Computed values

Compound; Space group; Method; Result
Ba6In2NF; Fm-3m; r²SCAN+rVV10; "colour CIELAB (L*) 68; colour CIELAB (a*) -1; colour CIELAB (b*) 5; colour CIELAB (C*) 5"
RbPtTeO6; P312; r²SCAN; "plasma frequency 0.24 eV; rms Fermi velocity 0.75 ×10⁵ m/s; resistivity times mean free path 727 ×10⁻¹⁶ Ω m²; lowest plasma frequency 0.08 eV; highest plasma frequency 0.28 eV; resistivity times mean free path along best axis 520 ×10⁻¹⁶ Ω m²"
C8H7BrO; Cc; r²SCAN+rVV10 shifted to the HSE06 gap; "refractive index at long wavelengths 1.81; electronic permittivity 3.26; refractive index at 589 nm 1.86; birefringence at long wavelengths 0.456; birefringence at 589 nm 0.532; Abbe number 19"
Zn2OsCl8; P-1; r²SCAN+rVV10; "nearest neighbours (Os–Cl) 2.31 Å; nearest neighbours (Zn–Cl) 2.31 Å"
Ni5GeP2; Immm; r²SCAN; "mean Bader basin volume (Ni) 10.6 Å³; mean Bader basin volume (Ge) 14.8 Å³; mean Bader basin volume (P) 13.4 Å³"
CuInGeS4; I-4; r²SCAN + spin-orbit coupling; r2SCAN gap with the coupling 1.55 eV
La-Mg-Ag-Sn compound LaMgAgSn2; I-4m2; r²SCAN; "electrons per atom (filled shells, Sn 5s) 1.5; band centre from the Fermi level (filled shells, Sn 5s) -7.98 eV; electrons per atom (filled shells, Sn 5p) 3.3; band centre from the Fermi level (filled shells, Sn 5p) -2.82 eV"
BaMgIn2Sn; Imm2; r²SCAN; "unscreened plasma energy of free electrons 2.67 eV; least unscreened plasma energy over polarisations 2.16 eV; lowest plasmon 10.85 eV; sunlight absorbed by an opaque piece 44 %; daylight through a 10 nm film 17 %; width of hyperbolic range 0.00 eV"